First-principles data

| compound | case | theory | remark | transition level below conduction band (+2/0) [eV] | transition level below conduction band (+2/0, after any downhill hop at each charge) [eV] | transition level below conduction band (+2/0, with both charges kept at one site) [eV] |
|---|---|---|---|---|---|---|
| an O vacancy in amorphous InGaZnO4 (cooled at 3 K/ps) | mean over sites | HSE06 (relaxed in HSE06) | a learned potential made the glass; not checked against measurements; the RPA puts such levels lower in energy; leaves out sites that trap nothing, so probably too deep for the whole film; some of its traps are shallow in r2SCAN, and may ionise in a larger cell | -0.06 | -0.19 | 0.17 |